When LaY3Al4O12 (R32) is calculated with r²SCAN (remark: has imaginary modes), the most imaginary phonon frequency is -38 cm-1, the highest phonon frequency is 775 cm-1 and the highest longitudinal phonon frequency at gamma is 775 cm-1.
When LiCaCoF₆ (C2/c, no. 15) is calculated with r2SCAN+U (remark: has imaginary modes), the most imaginary phonon frequency is -86 cm-1, the highest phonon frequency is 603 cm-1 and the highest longitudinal phonon frequency at gamma is 603 cm-1.
We ran r²SCAN on SrPtO₃ (P6₃mc, no. 186) (remark: has imaginary modes) and found that its most imaginary phonon frequency is -134 cm-1, its highest phonon frequency is 653 cm-1 and its highest longitudinal phonon frequency at gamma is 653 cm-1.
We ran r²SCAN on Ca₃TaO₆ (C2/m, no. 12) (remark: has imaginary modes) and found that its most imaginary phonon frequency is -226 cm-1.
We ran r²SCAN on Ca₃Ir₄Ge₁₃ (Pm3̄n, no. 223) (remark: has imaginary modes) and found that its most imaginary phonon frequency is -98 cm-1 and its highest phonon frequency is 271 cm-1.
We ran r²SCAN on NdAlH6 (R-3m) (remark: has imaginary modes) and found that its most imaginary phonon frequency is -143 cm-1 and its highest phonon frequency is 1722 cm-1.
When CrB₄ (Immm, no. 71) is calculated with r²SCAN (remark: has imaginary modes), the most imaginary phonon frequency is -158 cm-1 and the highest phonon frequency is 967 cm-1.
When TbAgSe2 (I41md) is calculated with r²SCAN (remark: has imaginary modes), the most imaginary phonon frequency is -53 cm-1, the highest phonon frequency is 219 cm-1 and the highest longitudinal phonon frequency at gamma is 219 cm-1.
When Ba₂LaAuO₆ (Fm3̄m, no. 225) is calculated with r²SCAN (remark: has imaginary modes), the most imaginary phonon frequency is -74 cm-1, the highest phonon frequency is 737 cm-1 and the highest longitudinal phonon frequency at gamma is 705 cm-1.
We ran r²SCAN on langbeinite-type K₂Mg₂Be₃F₁₂ (remark: has imaginary modes) and found that its most imaginary phonon frequency is -22 cm-1, its highest phonon frequency is 940 cm-1 and its highest longitudinal phonon frequency at gamma is 938 cm-1.
When In₂Te₃ (Cm, no. 8) is calculated with r2SCAN+rVV10 (remark: has imaginary modes), the most imaginary phonon frequency is -7 cm-1, the highest phonon frequency is 193 cm-1 and the highest longitudinal phonon frequency at gamma is 193 cm-1.
We ran r²SCAN on Y₂Ti₃O₉ (Pnma, no. 62) (remark: has imaginary modes) and found that its most imaginary phonon frequency is -109 cm-1, its highest phonon frequency is 862 cm-1 and its highest longitudinal phonon frequency at gamma is 862 cm-1.
When Li₃Ta₇O₁₉ (P6₃/m, no. 176) is calculated with r²SCAN (remark: has imaginary modes), the most imaginary phonon frequency is -209 cm-1 and the highest phonon frequency is 999 cm-1.
When CaZn(AsO₄)F (C2/c, no. 15) is calculated with r²SCAN (remark: has imaginary modes), the most imaginary phonon frequency is -13 cm-1, the highest phonon frequency is 871 cm-1 and the highest longitudinal phonon frequency at gamma is 870 cm-1.
We ran r2SCAN+rVV10 on NH4CdCl3 (Pnma) (remark: has imaginary modes) and found that its most imaginary phonon frequency is -171 cm-1, its highest phonon frequency is 3430 cm-1 and its highest longitudinal phonon frequency at gamma is 3430 cm-1.
When AgCN (R3m, no. 160) is calculated with r2SCAN+rVV10 (remark: has imaginary modes), the most imaginary phonon frequency is -16 cm-1, the highest phonon frequency is 2221 cm-1 and the highest longitudinal phonon frequency at gamma is 2221 cm-1.
When weberite-type Ag₂NiGaF₇ is calculated with r2SCAN+U (remark: has imaginary modes), the most imaginary phonon frequency is -23 cm-1 and the highest phonon frequency is 598 cm-1.
We ran r2SCAN+rVV10 on C₄H₆FO₆Tb (C2/m, no. 12) (remark: has imaginary modes) and found that its most imaginary phonon frequency is -130 cm-1, its highest phonon frequency is 3538 cm-1 and its highest longitudinal phonon frequency at gamma is 3538 cm-1.
We ran r2SCAN+U on Sr2FeReO6 (C2/m) (remark: has imaginary modes) and found that its most imaginary phonon frequency is -231 cm-1.
We ran r2SCAN+U on MnIn₂F₄ (I4/mmm, no. 139) (remark: has imaginary modes) and found that its most imaginary phonon frequency is -112 cm-1, its highest phonon frequency is 465 cm-1 and its highest longitudinal phonon frequency at gamma is 427 cm-1.
We ran r2SCAN+rVV10 on W2MoSe4S2 (P3m1) (remark: has imaginary modes) and found that its most imaginary phonon frequency is -9 cm-1 and its highest phonon frequency is 426 cm-1.
We ran r²SCAN on SrCuMnSe₃ (P2₁/m, no. 11) (remark: has imaginary modes) and found that its most imaginary phonon frequency is -46 cm-1 and its highest phonon frequency is 226 cm-1.
When Y₂MoSiO₈ (I4̄, no. 82) is calculated with r²SCAN (remark: has imaginary modes), the most imaginary phonon frequency is -49 cm-1, the highest phonon frequency is 943 cm-1 and the highest longitudinal phonon frequency at gamma is 943 cm-1.
When Ba₂Al₂O₅ (Imma, no. 74) is calculated with r²SCAN (remark: has imaginary modes), the most imaginary phonon frequency is -87 cm-1, the highest phonon frequency is 939 cm-1 and the highest longitudinal phonon frequency at gamma is 939 cm-1.